First-principles data

one Mo atom filling a single Ir vacancy 2.3 Å beneath the Al/Ir-terminated (110) facet of IrAl was studied in rev-vdW-DF2, where its vertical position of Mo above the clean surface's outermost atoms equals -2.06 Å, its off-site displacement of Mo equals 0.30 Å, its nearest Mo–Ir separation equals 2.50 Å, its nearest Mo–Al separation equals 2.62 Å, its Bader charge on Mo equals -0.32 e and its max. host atom displacement equals 0.29 Å.
Within r²SCAN ΔSCF, a complex of a C atom occupying an Al lattice site and a H interstitial in sapphire (Al$_{2}$O$_{3}$) (charge 0, atom: C with 1 H at 1.04 Å and 3 O at 1.45 Å, part of the defect) (remark: such values missed their lab check) is found to have a C 1s initial-state CLS vs. C_Al (q = +1) of -2.99 eV.
OH surface species on a RuAl(100) slab with aluminum termination was studied in optB88-vdW//rev-vdW-DF2 (remark: the same calculation in rev-vdW-DF2 missed its lab check), where its ΔE$_{form}$ (ref. H$_{2}$O(g) and H$_{2}$(g)) equals -1.47 eV.
Within r²SCAN+rVV10, the reaction NH2(surface) + 1/2 Cl2(g) → Cl(surface) + 1/2 N2(g) + H2(g) on amorphous Si$_{3}$N$_{4}$ with NH$_{2}$ and NH (rearranged, 2.6 NH$_{2}$/nm² replaced by Cl) (A = 1.16 nm² per surface cell) (remark: not checked against measurements; its edge-sharing tetrahedra may be unusually reactive; one patch of a glass that a learned potential made) is found to have an average ΔE of reaction over the coverage range from zero to the present coverage of -0.40 eV.
Within rev-vdW-DF2, the reaction SiCl2I* → SiClI* + Cl* on Si-terminated tetragonal WSi2(112) (remark: not checked against measurements) is found to have a reaction energy relative to isolated adsorbed species, without coadsorbate interactions of -0.47 eV.
A S atom occupying an O lattice site in InGaZnO$_{4}$ [P2/m, no. 10] (Ga and Zn ordered in rows, charge +3, spin 1/2, on the O site with 3 In and 1 Zn at a mean 2.12 Å, about C1 symmetry, nucleus: O with 2 Zn at 1.85 to 1.97 Å and 1 Ga at 1.86 Å, 3.37 Å from the atom with the most spin) was studied in HSE06 (remark: this charge is never the stable one), where its ¹⁷O HFC principal value A$_{ii}$ (lowest in magnitude) equals -4.85 MHz, its oxygen-17 hyperfine interaction tensor eigenvalue with the middle absolute value equals -4.93 MHz, its largest-magnitude principal value of the ¹⁷O hyperfine tensor equals -23.2 MHz and its core contribution to the ¹⁷O Fermi contact term equals 5.06 MHz.
CCN surface species on an Al$_{3}$Ti(110) slab with aluminum termination was studied in optB88-vdW//rev-vdW-DF2 (remark: the same calculation in rev-vdW-DF2 missed its lab check), where its formation energy relative to CH$_{4}$(g), NH$_{3}$(g) and H$_{2}$(g) equals 2.72 eV.
the gas-phase dissociation MoO2Cl2(SMe2) → MoOCl2(SMe2) + O was studied in r²SCAN-D4//ωB97X-D3(BJ) (remark: not checked against measurements; a ground state's spin is unsure), where its bond dissociation energy at 0 K equals 5.92 eV.
Rh-site Ta at the energy barrier top for 1/6[11$\bar{2}$] shear on (111) in Rh [Fm$\bar{3}$m, no. 225] was studied in r2SCAN, where its net atomic charge of Ta from Bader analysis, site nearest the fault plane equals 1.61 e, its d$_{NN}$(Ta), site closest to fault plane equals 2.63 Å, its tantalum Bader net charge away from the fault (bulk-like site) equals 1.62 e, its Ta nearest-neighbour distance far from the fault plane equals 2.681 Å and its relaxation volume far from the fault equals 3.5 Å3.
Within ωB97M-V//r²SCAN+rVV10, the reaction In(NH3)* + NH3(g) → In(NH3)2* at a top In atom (originally bonded to 3 O and 3 F) on fluorinated (111) surface of cubic bixbyite In$_{2}$O$_{3}$, 3.4 F atoms/nm² (A = 1.78 nm² per surface cell) (remark: not checked against measurements; a state may be metastable) is found to have a reaction energy of the ligand uptake step of 1.40 eV.
Within ωB97X-D3(BJ), gaseous HCOF⁺ (doublet, cation of: formyl fluoride) is found to have a r(C-O) of 1.241 Å, a r(C-H) of 1.108 Å, a r(C-F) of 1.252 Å, a F–C–H angle of 121 deg, a F–C–O angle of 121 deg and a H–C–O angle of 117 deg.
A B atom occupying a Si lattice site in Si$_{2}$N$_{2}$O [Cmc2$_{1}$, no. 36] (charge 0, spin 1/2, about C1 symmetry, nucleus: N with 3 Si at 1.71 to 1.75 Å, 2.83 Å from the atom with the most spin) was studied in r²SCAN on HSE06 geometries, where its C$_{Q}$(¹⁴N) equals -2.00 MHz and its N↑ − N↓ in the atom's Voronoi cell equals 0.038 electrons.